Computed values

According to PBEsol on HSE06 geometries, Be on In's site in bixbyite In2O3 in Ia-3 (charge 0, spin 1/2, on the In site with 6 O at a mean 2.19 Å, about C1 symmetry, nucleus: In with 6 O at 2.11 to 2.25 Å, 2.25 Å from the atom with the most spin) (remark: a lower, rearranged state exists) has an e²Qq/h of ¹¹⁵In of 132 MHz and an atomic spin population (Voronoi partitioning) of -0.004 electrons.